Computed values

Formula; Symmetry; Case; Functional; Remark; Result
NiZnSn₂ intermetallic; P3̄m1, No. 164; at 5 gigapascals; PET-OMat-S (machine-learned potential); without LO-TO splitting; highest zone-center phonon 254 cm⁻¹
Sn₄SSe₂Te; C2/m, No. 12; -; PET-OMAD-S (machine-learned potential); without LO-TO splitting; highest zone-center phonon 167 cm⁻¹
Tl₆AsSbO₆; Cm, No. 8; -; PBE; -; calculated band gap 1.29 eV
VWCN; R3m, No. 160; uniaxial strain ∥ [0001]: -2%; r2SCAN; -; volume 9.7 Å³ per atom
Al₂Cu intermetallic; P3̄m1, No. 164; (112̄0)-plane biaxial strain: +3%; PBEsol; -; strain normal to the (11-20) plane -2.666 %
Sn₄S₅Se₂Te; Cm, No. 8; (001)-plane biaxial strain: +0.75%; PBEsol; -; "density of states within about 0.4 eV of the Fermi level 0.125 states/eV per atom; energy relative to the unstrained cell 0.702 meV/atom; mean in-plane stress, positive in tension 0.643 GPa"
rock-salt yttrium nitride; Fm3̄m, No. 225; uniaxial strain ∥ [110]: -1.6%; PET-OMat-S+D3(BJ) (machine-learned potential); -; "energy relative to the unstrained cell 3.560 meV/atom; uniaxial stress, positive in tension -4.939 GPa"
vanadium manganese silicide V₃Mn₃Si₂; Pm, No. 6; -; PBEsol; -; mean distance from the Si site to its 12 nearest neighbours 2.559 Å
OsTeSe; Pmn2₁, No. 31; -; PBEsol; -; lowest optical phonon at the zone centre (negative if imaginary) 98.31 cm⁻¹
barium iron zirconium oxide BaFe₂ZrO₆; R3, No. 146; -; SCAN; -; calculated smallest direct gap 1.763 eV
cesium copper indium iodide Cs₂CuInI₆; Fm3̄m, No. 225; -; PET-MAD-S 1.6 (machine-learned potential); -; "elastic constant C11 5.66 GPa; elastic constant C12 33.06 GPa; elastic constant C44 12.82 GPa"
half-Heusler MnPdSb; -; -; r2SCAN; -; elastic Debye temperature 240.7 K
tantalum titanium silicide TaTi₃Si₄; Pmmm, No. 47; (100)-plane biaxial strain: -2.4%; MACE-MPA-0 (machine-learned potential); -; "energy relative to the unstrained cell 8.904 meV/atom; mean in-plane stress, positive in tension -3.893 GPa"
Zr₂SeS; Imm2, No. 44; -; PBEsol; -; volume 18.4 Å³ per atom
Fe3AlH; Pm-3m; -; PBEsol; -; "elastic constant C44 103.6 GPa; largest spin moment on one atom 1.876 μB"
tungsten molybdenum sulfide WMo₃S₈; Imm2, No. 44; (010)-plane biaxial strain: +1.5%; PET-OMat-S+D3(BJ) (machine-learned potential); -; "energy relative to the unstrained cell 6.592 meV/atom; mean in-plane stress, positive in tension 3.872 GPa"